Simulation summary

| Formula | Symmetry | Case | Theory | Remark | Result |
|---|---|---|---|---|---|
| Rb₂KTeH | #123 | +2% [100] uniaxial strain | r2SCAN meta-GGA | without LO-TO splitting | highest zone-center phonon frequency 708 cm-1 |
| NaPd₂ | #227 | - | r2SCAN meta-GGA | - | density of states within about 0.2 eV of the Fermi level 0.485 states/eV per atom; Drude plasma energy (mean over directions) 5.079 eV; resistivity times mean free path, ρλ (mean over directions) 11.84 10⁻¹⁶ Ω m² |
| Si₃GeSn₂ | #156 | - | r2SCAN meta-GGA | without LO-TO splitting | highest zone-center phonon frequency 460 cm-1 |
| IrCu | #141 | - | DFT (PBEsol) | - | volume 12.8 Å³/atom |
| HfRu₂P₂ | #139 | - | HSE06 hybrid DFT | - | formation energy -1.00 eV/atom |
| CrMoAu₁₀ | #12 | - | PET-OMat-S (machine-learned potential) | - | transverse speed of sound in a polycrystal 1.382 km/s; elastic Debye temperature 178.8 K |
| Pb2HgO2Cl2 | C2/m | - | DFT (PBEsol) | - | static dielectric constant 27.0 |
| Zr₄PtGe | #97 | - | DFT (PBEsol) | - | resistivity times mean free path, ρλ (in the basal plane) 16.69 10⁻¹⁶ Ω m²; resistivity times mean free path, ρλ (along c) 15.13 10⁻¹⁶ Ω m²; Poisson's ratio (Hill average) 0.374; longitudinal speed of sound in a polycrystal 4.553 km/s; transverse speed of sound in a polycrystal 2.040 km/s; elastic Debye temperature 254.2 K |
| Hf₃PtSe₈ | #164 | ε_biax = +0.8% in the (0001) plane | HSE06+D3(BJ) | - | volume 23.1 Å³/atom |
| GeHfN₂O | #8 | - | DD-r2SCANH | - | theoretical smallest direct gap 4.613 eV |
| TaSnSe₂ | #187 | -0.75% [1-100] uniaxial strain | rev-vdW-DF2 | - | density of states within about 0.2 eV of the Fermi level 0.436 states/eV per atom; mean Fermi velocity 5.062 10⁵ m/s; energy relative to the unstrained cell 0.448 meV/atom; uniaxial stress, positive in tension -0.851 GPa |
| ZnSiN₂ | #160 | - | HLE16 | - | mean electron effective mass 0.29 m_e |
| Cs₂K₂Na₃LiTe₄ | #42 | - | DFT (PBEsol) | - | hole mass (harmonic mean over directions) 0.892 m_e; shear modulus (Hill average) 8.03 GPa; Young's modulus (Hill average) 20.85 GPa; highest zone-centre vibration of the computed cell 243.7 cm⁻¹; energy of mixing from CsKNa2Te2 and CsKLi2Te2 in the P4mm structure 9.276 meV/atom; Poisson's ratio (Hill average) 0.298 |
| BiSb3SSeTe4 | Cm | - | r2SCAN+D3(BJ) | - | hole mass (harmonic mean over directions) 0.272 m_e; highest zone-centre vibration of the computed cell 209.8 cm⁻¹; energy of mixing from Sb4SSeTe4 and Bi4SSeTe4 in the Cm structure 7.686 meV/atom |
| Hg₃SSe₂ | #15 | - | CAM-B3LYP | doubtful: it relaxed to a cell whose proportions differ from the given one's by over 8% | theoretical band gap 5.18 eV |
| Si₃CO₈ | #1 | - | DFT (PBEsol) | - | transverse speed of sound in a polycrystal 3.368 km/s; elastic Debye temperature 464.7 K |
| In₄AlPAs₄ | #160 | -1% [11-20] uniaxial strain | PBEsol0 | - | volume 25.8 Å³/atom |
| RuIrCuAl₃ | #10 | - | r2SCAN meta-GGA | - | formation energy -0.47 eV/atom |
| BaSrAlGe | #38 | - | r2SCAN meta-GGA | - | density 4.013 g/cm³; mean distance to the nearest neighbour 3.032 Å; lattice constant a 4.357 Å; lattice constant b 4.902 Å; lattice constant c 12.57 Å; mean distance from the Al site to its 2 nearest neighbours 2.634 Å |
| GaAlIn3BAs6 | Cm | - | r2SCAN meta-GGA | doubtful: the gap is so narrow that the bands may be inverted | mean electron effective mass 0.06 m_e |
| NbIr₃ | #221 | ε_biax = +2.25% in the (001) plane | LDA (VWN) | - | density of states within about 0.2 eV of the Fermi level 0.445 states/eV per atom; mean Fermi velocity 5.727 10⁵ m/s |
| Ta₂NbV₃Mn₆ | #65 | ε_biax = +3% in the (010) plane | DFT (PBEsol) | - | density of states within about 0.4 eV of the Fermi level 0.576 states/eV per atom; energy relative to the unstrained cell 25.19 meV/atom; mean in-plane stress, positive in tension 10.07 GPa |
| Na₂TeI₆ | #162 | - | rVV10 | - | lowest optical phonon at the zone centre (negative if imaginary) 18.74 cm⁻¹ |
| PtNi₃ | #166 | +4.5% shear deformation between [1-100] and [0001] | PBEsol+SOC | - | theoretical band gap 0.00 eV |